Calculations on FeMgCa2O6 (C2/m) with r²SCAN+U yield a nearest neighbours (Fe–O) of 1.83 Å, a nearest neighbours (Mg–O) of 2.01 Å and a nearest neighbours (Ca–O) of 2.35 Å.

With HSE06 hybrid DFT, we obtain for C9H7Cl2NO (P-1) a theoretical least direct gap of 2.78 eV and a theoretical band gap with spin-orbit coupling of 2.70 eV.

Calculations on Rh4Hf3Y (R-3m) with r2SCAN meta-GGA yield a mean Bader basin volume (Y) of 15.5 Å³, a mean Bader basin volume (Hf) of 13.7 Å³ and a mean Bader basin volume (Rh) of 23.0 Å³.

With r2SCAN meta-GGA, we obtain for In4Mg6Sr (P-6m2) a bulk modulus of 41 GPa.